Computed values

AlAuHf (#216), Al_Au (q = 0) center, 48-atom cell, from the pure elements / DFT-PBEsol / energy of formation: 2.78 eV
Zn4Cd3Te7 (#160), V_Cd (q = 0) center (site 3 of 3), 42-atom cell, from the pure elements / DFT-r2SCAN / energy of formation: 2.56 eV
Ga2CoIr (#225), H_i (q = 0) center, 32-atom cell, from the pure elements / DFT-r2SCAN / energy of formation: 0.97 eV
Nb3TaC4 (#221), V_C (q = 0) center (next to 4 Nb and 2 Ta), 32-atom cell, from the pure elements / DFT-PBEsol (remark: doubtful) / energy of formation: 0.44 eV
SnK2Se3 (#2), Se_i (q = 0) center, 36-atom cell, from the pure elements / SevenNet-0 (machine-learned potential) / energy of formation: 0.14 eV
Au2GeSb (#166), V_Sb (q = 0) center, 28-atom cell, from the pure elements / DFT-HSE06 (remark: doubtful: it includes the strain energy of another functional's geometry) / energy of formation: 0.61 eV
BiSr2F2 (#139), Bi_i (q = 0) center, 25-atom cell, from the pure elements / DFT-PBEsol / energy of formation: 2.30 eV
Ru6ZrHf5 (#65), V_Hf (q = 0) center (site 1 of 3), 36-atom cell, from the pure elements / MACE-MPA-0 (machine-learned potential) / energy of formation: 3.82 eV
Hf6InAl (P4/mmm), neutral Al-on-Hf antisite (next to 4 Al and 8 Hf), 32-atom cell, from the pure elements / SevenNet-l3i5 (machine-learned potential) / energy of formation: -0.55 eV
Ga2RhRu (#123), Rh_Ga (q = 0) center, 32-atom cell, from the pure elements / r2SCAN+SOC (remark: doubtful: it includes the strain energy of another functional's geometry) / energy of formation: 1.84 eV
PbBa2B6O12 (#148), Pb_i (q = 0) center, 42-atom cell, from the pure elements / DFT-HSE06 / energy of formation: 2.71 eV
Al4Ga2P3As3 (#25), V_Al (q = 0) center (site 2 of 4), 24-atom cell, from the pure elements / SG4 (remark: doubtful: it includes the strain energy of another functional's geometry) / energy of formation: 4.26 eV
Zn3Mg2SSe4 (#160), V_Mg (q = 0) center (site 2 of 2), 40-atom cell, from the pure elements / DFT-r2SCAN / energy of formation: 5.24 eV
Zn7AuY2 (#115), Zn_Y (q = 0) center, 30-atom cell, from the pure elements / r2SCAN+SOC (remark: doubtful: it includes the strain energy of another functional's geometry) / energy of formation: 2.95 eV
half-Heusler MgCuSb (F-43m), neutral Mg vacancy, 24-atom cell, from the pure elements / SevenNet-0 (machine-learned potential) / energy of formation: 1.09 eV
In3PAs2 (#4), V_As (q = 0) center (site 1 of 2), 24-atom cell, from the pure elements / r2SCAN+D3(BJ)-ATM / energy of formation: 2.84 eV
IrY4Te3 (#65), Y_Te (q = 0) center (site 1 of 2), 32-atom cell, from the pure elements / DFT-PBEsol / energy of formation: 4.86 eV
NbTi3Ge8 (#21), V_Ge (q = 0) center (next to 5 Ge, 1 Nb and 4 Ti), 24-atom cell, from the pure elements / DFT (LDA) (remark: doubtful: it includes the strain energy of another functional's geometry) / energy of formation: 2.09 eV
MoAs2 (#36), V_Mo (q = 0) center, 36-atom cell, As-rich / DFT-PBEsol / energy of formation: 1.19 eV
Sn4PbMgSe6 (#10), O_i (q = 0) center, 24-atom cell, from the pure elements / DFT-PBEsol / energy of formation: -0.99 eV
CdLiRb2F6 (#225), Rb_i (q = 0) center, 40-atom cell, from the pure elements / DFT-PBEsol / energy of formation: -1.60 eV
NbTiY2Ge2 (#115), V_Y (q = 0) center, 24-atom cell, from the pure elements / MS2 (remark: doubtful: it includes the strain energy of another functional's geometry) / energy of formation: 3.66 eV
Ba8ZnGa2 (P-1), neutral H interstitial, 33-atom cell, from the pure elements / DFT-PBEsol / energy of formation: -0.69 eV
HgCs2F5 (#123), V_F (q = 0) center (5-fold site), 32-atom cell, from the pure elements / r2SCAN+SOC / energy of formation: 1.22 eV
Al3P2As (#6), Li_i (q = 0) center, 48-atom cell, from the pure elements / DFT-HSE06 (remark: doubtful: it includes the strain energy of another functional's geometry) / energy of formation: 0.50 eV
Pd7B3 (#186), B_i (q = 0) center, 40-atom cell, Pd-rich / DFT-HSE06 (remark: doubtful: it includes the strain energy of another functional's geometry) / energy of formation: 2.31 eV
Al3Mo4 (#139), V_Al (q = 0) center (next to 4 Al and 10 Mo), 35-atom cell, Al-rich / DFT-HSE06 (remark: doubtful: it includes the strain energy of another functional's geometry) / energy of formation: 3.60 eV
InHf2N (#194), Hf_In (q = 0) center, 32-atom cell, from the pure elements / DFT-HSE06 (remark: doubtful: it includes the strain energy of another functional's geometry) / energy of formation: 0.77 eV
HfZr4TiN6 (P3m1), neutral Zr vacancy (site 2 of 4), 36-atom cell, from the pure elements / DFT-r2SCAN / energy of formation: 2.87 eV
FeTi3S6 (#163), Ti_i (q = 0) center, 40-atom cell, from the pure elements / r2SCAN-L (remark: doubtful: it includes the strain energy of another functional's geometry) / energy of formation: -2.04 eV
NbLaSr2N4 (#31), V_N (q = 0) center (site 1 of 3), 32-atom cell, from the pure elements / DFT-PBEsol / energy of formation: 3.41 eV
Sr2CaZn3Sn4 (P-4m2), neutral Zn-on-Sn antisite (site 2 of 3), 30-atom cell, from the pure elements / MACE-MPA-0 (machine-learned potential) / energy of formation: 0.25 eV